Computed values

| Formula | Space group | Theory | Site moments (Gd) [μB] |
|---|---|---|---|
| Eu3GdV4O16 | C222 | r²SCAN | -6.88 |